Computed values

DD-PBE0 gives substitutional Cl at the O site in a-InGaZnO with In:Ga:Zn = 2:1:2 (remark: a learned potential made the glass; not checked against measurements) a site-to-site standard deviation of the oxygen vacancy filling energy (from ½Cl2, charge 0 → +1, E_F at the conduction band minimum) of 0.38 eV and a site-to-site standard deviation of the oxygen vacancy filling energy (from ½Cl2, charge +2 → +1, E_F at the conduction band minimum) of 0.57 eV.
r²SCAN+rVV10//rev-vdW-DF2 predicts that CH3CCCCH3* → CH3CC* + CH3C* on Al-terminated RuAl(100) (remark: not checked against measurements) has a reaction energy relative to isolated adsorbed species, without coadsorbate interactions of 1.19 eV.
LAK on r²SCAN geometries gives an In atom (with a share of the trapped electrons; neighbours O at 2.11 and 2.26 Å; nearest metal Ga at 2.91 Å; 2.31 Å from the defect) at an O vacancy holding one H (charge -1; as H on metal; the missing O was bonded to 1 In, 1 Ga and 2 Zn; nearest metals Zn at 1.9 Å, Ga at 1.9 Å, In at 2.3 Å, Zn at 2.4 Å and Ga at 3.5 Å) in low-density amorphous InGaZnO4 (5.53 g/cm³) (remark: such values missed their lab check, which had only other elements; a learned potential made the glass; it may ionize in a larger cell; metals trap two of the electrons, and in HSE06 such forms are almost never as stable as charge +1; the sign means little, as η is near 1) a QCC C_Q for In-115 of -427 MHz and an EFG tensor asymmetry of 0.88.
r²SCAN+rVV10 gives free-standing porous graphene (one hexagon of six atoms removed, all 6 edge atoms singly H-terminated) with one CO molecule on it (at its physisorption site) a perpendicular distance d of the centre of mass from the sheet's central plane of 2.77 angstrom, a COM-to-defect-center distance projected onto the sheet plane of 0.68 angstrom, an angle between the line from the molecule's O to its C and the normal that points away from the sheet of 154 degrees, a Bader net charge Q_mol on the molecule of 0.00 e, a d_min(C_mol–H_sheet) of 2.79 angstrom and a shortest distance from the molecule's C to the sheet's C of 3.43 Å.
rev-vdW-DF2 predicts that the band of the Si-O stretch of O bonded to two Si (mixed with the O-Si stretch of SiH3 bonded to O; one mode per cell) at the reacting site before the step O-SiH3* + H2O → O-SiH2(OH)* + H2 (earlier: SiH3(NiPr2) binds at O-H and loses NiPr2 as HNiPr2) on (101) surface of α-cristobalite SiO2 with 4.9 Q³ silanols/nm² (supercell cross-section 1.6 nm²) has a mean length of the bonds involved in the stretch of 1.617 angstrom.
r²SCAN-D4//ωB97X-D3(BJ) predicts that the reaction IrCl(CO)3(g) + Si2H6(g) → Ir(SiH3)(CO)3(g) + SiH3Cl(g) (remark: not checked against measurements) has a molar reaction enthalpy Δ_rH at T = 298 K of -53.5 kJ mol⁻¹.
ωB97M-V//ωB97X-D3(BJ) predicts that the gas-phase dissociative ionization e⁻ + SnH2Me2 → SnH2Me⁺ + CH3 + 2 e⁻ (remark: not checked against measurements) has a 0 K thermochemical limit for the reaction of 10.02 eV.
HSE06 hybrid DFT gives tantalum in an interstitial position in ordered Sc0.125Al0.875N (Cm, No. 8) (chemically ordered alloy, elemental reservoirs (Δμ_i = 0 for all species)) (remark: a lower state may be missing; an unsure finite-size correction; a hybrid suits this metal reservoir poorly; not checked against measurements) a formation energy at the VBM for charge state +5 of -4.16 eV.
scalar-relativistic r²SCAN predicts that a single gas-phase pair of neutral F and Tc atoms (most stable electronic state found) has a relative energy E_rel of the second-lowest vs. the lowest electronic configuration found at 0.5 Å of 0.67 eV, a relative energy E_rel of the second-lowest vs. the lowest electronic configuration found at 0.6 Å of 0.12 eV, a relative energy E_rel of the second-lowest vs. the lowest electronic configuration found at 0.7 Å of 0.51 eV, a relative energy E_rel of the second-lowest vs. the lowest electronic configuration found at 0.8 Å of 0.73 eV, a relative energy E_rel of the second-lowest vs. the lowest electronic configuration found at 0.9 Å of 0.99 eV and a relative energy E_rel of the second-lowest vs. the lowest electronic configuration found at 1.1 Å of 0.92 eV.
scalar-relativistic r²SCAN predicts that a single gas-phase pair of neutral Ru and Pt atoms (Ru → Pt (at rest), vs. E_lab, classical scattering on the repulsive part of V(r), lowest state found) (remark: not checked against measurements) has a nuclear contribution to the stopping cross section at 152 eV of 339 eV Å², a nuclear contribution to the stopping cross section at 455 eV of 689 eV Å², a nuclear contribution to the stopping cross section at 1518 eV of 1380 eV Å² and a nuclear contribution to the stopping cross section at 4554 eV of 2340 eV Å².
ωB97X-D3(BJ) predicts that gaseous Ni(dmamp)⁺ (triplet, cation of: (1-dimethylamino-2-methyl-2-propoxo)nickel) has a distance between the nickel and oxygen atoms of 1.734 angstrom, a distance between the nickel and nitrogen atoms of 1.970 angstrom and a nitrogen–nickel–oxygen angle of 96 deg.
ωB97M-V/C-PCM//B3LYP-D4 gives OH⁻ attack on a Si(OSiH3)2F-OSiH3 cluster representing SiO2 with Si–O bond rupture in aqueous medium (extra explicit waters: 3, etchant: 1 M, mechanism: associative) (remark: this method missed its lab check; the change with temperature is unreliable) a decadic logarithm of the Eyring–Polanyi rate per bond in s⁻¹ at 80 °C with etchant at 1 mol dm⁻³ of 4.2.
PBE0-D3(BJ)//ωB97X-D3(BJ) predicts that the gas-phase dissociative electron attachment e⁻ + GeMe2Br → GeMe2⁻ + Br (remark: not checked against measurements) has a 0 K thermochemical limit for the reaction of 2.13 eV.
r2SCAN meta-GGA predicts that an O atom (bonded to 1 In, 1 Ga and 2 Zn; to 2 In and 2 Zn without the defect; 2.79 Å from the defect) at an O vacancy (charge +2; the missing O was bonded to 1 In and 2 Zn; nearest metals Zn at 2.2 Å, Zn at 2.3 Å, In at 2.4 Å, Zn at 3.1 Å and In at 3.1 Å) in amorphous In-Ga-Zn oxide (In:Ga:Zn = 2:1:3) (remark: not checked against measurements; a learned potential made the glass; without the cell's charged background, about 0.2 eV higher per unit of positive charge; with the core hole its sign may differ) has an initial-state ΔBE(O 1s) vs. the O mean in the defect-free film of -0.37 eV and a defect-induced initial-state shift in the O 1s binding energy of the same atom of 0.31 eV.
PBE0-D3(BJ) on r²SCAN+rVV10 geometries gives the reaction Si-CH3 + H2O → Si-OH + CH4 of one molecule with one Si-CH3 bond in a-SiCN:H with 39 at.% H (modeled as Si36N22C28H54) (single typical site: bond length 1.87 Å, Si under attack with 2 N and 2 C neighbors, departing C with 3 H and 1 Si neighbors and angles to the bond of 110°, 111° and 113°) (remark: the same calculation in r2SCAN+rVV10 missed its lab check on reaction energies; the glass is a bond-switching model) an overall reaction energy from the separated molecule and glass to the reacted glass and gaseous by-product (negative if exothermic) of -1.07 eV.
RPBE on r²SCAN+rVV10 geometries gives one In atom on free-standing pristine monolayer 1T-SnS2 (remark: the same calculation in r2SCAN+rVV10 missed its lab check) a binding strength at the deepest site, measured from the isolated atom (positive if bound) of 1.76 eV.
transition-state theory on rev-vdW-DF2//r²SCAN+rVV10 gives the reaction GaMe3 → GaMe2* + Me* (GaMe3 = trimethylgallium) on a-Al2O3 with a surface OH coverage of 7.2 per nm² (1.11 nm² supercell, gas pressure 10 Pa) (remark: this method missed its lab check on sticking probabilities; includes a surface proton's move; one patch of a glass that a learned potential made; other bonds change too; the slab has a lower form; with estimated vibrations) a log10 of the rate constant from the adsorbed state in s⁻¹ at 250 °C of -1.6.
r2SCAN meta-GGA predicts that GaAs (F-43m) with Se on 3.12% of the As sites (6.9×10²⁰ cm⁻³) (periodic array of neutral dopants, at the undoped r2SCAN lattice, site symmetry -43m) (remark: not checked against measurements) has an average first-shell distance around selenium of 2.562 angstrom, a Se offset from the regular lattice position of 0.00 angstrom and a mean nearest-neighbour distance at the substitution site in the pristine host of 2.454 angstrom.
r2SCAN meta-GGA predicts that an O atom (bonded to 1 In, 1 Ga and 2 Zn; 3.09 Å from the defect) at interstitial H (charge -1; as H on metal; nearest metals In at 1.8 Å, In at 2.0 Å, Zn at 3.0 Å, Zn at 3.0 Å and Zn at 3.2 Å) in amorphous In-Ga-Zn oxide (In:Ga:Zn = 1:1:4) (remark: such values missed their lab check; a learned potential made the glass; usually not the lowest form at this charge; includes a lasting rearrangement of the glass) has a ¹⁷O NMR quadrupolar coupling parameter C_Q of 3.07 MHz and an EFG tensor asymmetry of 0.16.
r2SCAN meta-GGA gives a suspended 0.75 nm diameter [100]-oriented nanowire of titanium disilicide (TiSi2) (Fddd, No. 70) (a shortest and c longest, Ti5Si10 per period, 15 atoms in total, 300 K, current parallel to the wire) (remark: not checked against measurements; partly reconstructed from the ideal cut) a ballistic conductance G with a rigid -0.2 eV shift of the Fermi level of 2.55 G₀, a ballistic conductance G with a rigid -0.1 eV shift of the Fermi level of 2.39 G₀, a ballistic conductance G with a rigid +0.1 eV shift of the Fermi level of 1.43 G₀ and a ballistic conductance G with a rigid +0.2 eV shift of the Fermi level of 1.29 G₀.
harmonic transition-state theory on r²SCAN+rVV10//rev-vdW-DF2 gives the reaction SiHCl2* → SiCl2* + H* on Mo(321) (remark: the same calculation in rev-vdW-DF2 missed its lab check on barriers; a reactant or product has no intact minimum; further bonds break past the saddle) a decadic logarithm of the forward rate coefficient in s⁻¹ at 200 °C of 12.4, a decadic logarithm of the forward rate coefficient in s⁻¹ at 300 °C of 12.6 and a decadic logarithm of the forward rate coefficient in s⁻¹ at 400 °C of 12.7.
r²SCAN+rVV10 gives a freestanding HfO2 membrane with (011) faces and 8 cation layers, derived from the polar oIII polymorph (Pca2_1) (P along c, adsorption of 1 NH2⁻ on the P+ surface and 1 H⁺ on the P− surface per 37 Å²) (remark: not checked against measurements) a layer-resolved ECoN, cation layer 7 from the positive (P+) polar surface of 6.9 and a layer-resolved ECoN, cation layer 8 from the positive (P+) polar surface of 5.3.
r²SCAN (VASP) gives interstitial H at the extrinsic stacking fault on (111) in GaAs (F-43m) (charge +1) a Bader charge of H at the lowest-energy site in or adjacent to the fault of -0.3 e, a minimum H–As separation for the most stable site at or adjacent to the fault of 1.540 angstrom, a hydrogen Bader net charge away from the fault (bulk-like site) of -0.3 e and a shortest H–As bond length far from the fault of 1.536 angstrom.
HSE06-D3(BJ)//r²SCAN+rVV10 gives the reaction O-H* + Hf(NMe2)4 → O-Hf(NMe2)3* + HNMe2 (Hf(NMe2)4 = tetrakis(dimethylamido)hafnium) at a full inhibitor layer of bis(dimethylamino)dimethylsilane (bound by SiMe2(NMe2)2 + H* → SiC4H12N* + C2H7N; 2.3 per nm²), less one molecule per cell, on hydroxylated m-ZrO2(-111), bridging OH coverage 4.5 nm⁻² (simulation cell cross-section 1.33 nm²) (remark: not checked against measurements) a transition-state energy relative to the separated reactants of -1.63 eV, a ΔE‡ (from the adsorbed state) of 0.47 eV, an increase in TS energy caused by the inhibitor, relative to the uninhibited surface, each at its best site of 1.07 eV, an E(adsorbed products) − E(separated reactants) of -2.22 eV and a reaction energy from the separated reactants to the separated products of -2.80 eV.